We ran r2SCAN+rVV10 on a surface Ti atom (bonded to 6 Si, and to O of the adsorbate; level with the adsorbate-free surface's top heavy atom) beside adsorbed atomic O on bare (001) surface of C54-TiSi2 (0.64 nm⁻² coverage) (remark: the thin slab distorts; the surface is metastable, as it has a lower form) and found that its smallest bond length d(Ti–Si) is 2.54 angstrom, its Ti-Si bond length (max) is 2.93 angstrom and its Ti–O(ads) bond length is 1.88 angstrom.
When an O atom (bonded to 1 In, 2 Ga and 1 Zn; 3.15 Å from the defect) at an O vacancy (charge 0; the missing O was bonded to 1 In, 1 Ga and 2 Zn; nearest metals Zn at 1.5 Å, Ga at 2.0 Å, Zn at 2.3 Å, In at 2.9 Å and Ga at 3.3 Å) in InGaZnO4 (amorphous) is calculated with r2SCAN meta-GGA (remark: such values missed their lab check; a learned potential made the glass), the ¹⁷O quadrupolar coupling constant C_Q is 1.24 MHz and the electric-field-gradient (EFG) asymmetry η is 0.74.
When Rh vacancy at the (111) intrinsic stacking fault in Rh [Fm-3m, No. 225] is calculated with PBEsol on r2SCAN geometries (remark: not checked against measurements), the segregation energy at the site closest to the fault plane (negative = bound) is -0.260 eV.
We ran B3LYP-D4/C-PCM with no outer waters on aqueous [MoO2(H2PO4)2(OH)(H2O)]⁻ (distorted octahedral, singlet, ligand bound by 2 phosphoryl O, protonated at phosphoryl O ×4; ligand, in any protonation state: phosphate) and found that its shortest bond length from Mo to the ligand's phosphoryl O is 2.010 Å, its longest bond length from Mo to the ligand's phosphoryl O is 2.215 Å, its Mo–O(oxido) bond length is 1.702 angstrom, its Mo–OH distance is 1.921 angstrom and its Mo–O distance to the aqua ligand is 2.402 angstrom.
We ran harmonic transition-state theory on rev-vdW-DF2 on the reaction SiH2OH* → SiH2* + OH* on Ru(10-15) (remark: this method missed its lab check on barriers; a bond is so stretched that an adsorbate may be little more than its pieces; the barrier may be far too high, as the path may not begin at the reactant's lowest pose) and found that its log10 of the forward rate constant in s⁻¹ at 200 °C is 1.7, its log10 of the forward rate constant in s⁻¹ at 300 °C is 3.6 and its log10 of the forward rate constant in s⁻¹ at 400 °C is 4.9.
We ran r2SCAN+rVV10 on one Co atom on suspended single-layer 1H-WSe2 with one O substituting for Se on the upper side (at its most stable site) and found that its shortest Co-Se distance is 2.30 angstrom.
When interstitial W in Ti3SiC2 [P63/mmc] is calculated with r2SCAN meta-GGA (remark: not checked against measurements), the dissolution energy of W, referenced to bulk W is 2.65 eV.
When dissociative electron ionisation of isolated MnH(CO) (products: MnH, CO⁺, 2 e⁻) is calculated with PBE0-D3(BJ)//ωB97X-D3(BJ) (remark: not checked against measurements; a ground state's spin is unsure), the thermochemical onset at 0 K is 14.85 eV.
We ran r2SCAN+rVV10//rev-vdW-DF2 on the reaction SiBr* → Br* + Si* on W(110) (remark: the same calculation in rev-vdW-DF2 missed its lab check; the saddle is mainly another motion than the bond's breaking) and found that its forward activation barrier from the adsorbed reactant is 0.32 eV.
We ran r2SCAN with a full core hole on an O atom (neighbours Ga at 1.86 Å (which has 4 O), Ga at 1.89 Å (5 O), Ga at 2.09 Å (5 O)) in Ga2O3 (amorphous) (melt-quench model no. 3, without defects, 1 eV smearing, energy calibration from the experimental ZnO peak position) (remark: such values missed their lab check; a learned potential made the glass) and found that its onset energy of the oxygen K-edge NEXAFS spectrum at the 0.25 Mb level is 532.54 eV, its O K-edge absorption centroid position in the 528–548 eV window is 538.57 eV, its E_peak (O K-edge XAS, peak 1 of 2) is 534.2 eV and its O K-edge absorption peak energy (2nd of 2 peaks) is 537.9 eV.
We ran HSE06-D3(BJ) on r2SCAN+rVV10 geometries on a bilayer of MoSSe (Se-Mo-S from the bottom) on MoSe2 in AbA AbA stacking (bottom-up stacking notation, uppercase anions, strained into a commensurate 1×1 cell) (remark: not checked against measurements) and found that its potential step (top vacuum minus bottom vacuum) is -767.4 mV.
We ran r2SCAN+rVV10 on a C atom (bonded to 3 H and C; one of 2 alike) of intact adsorbed acetylacetone (enol) on clean (111) surface of copper (1.14 nm⁻² coverage) and found that its smallest bond length d(C–H) is 1.09 angstrom, its C-H bond length (max) is 1.10 angstrom, its C–C bond length is 1.49 angstrom and its height above the topmost non-hydrogen atom of the adsorbate-free surface is 3.2 angstrom.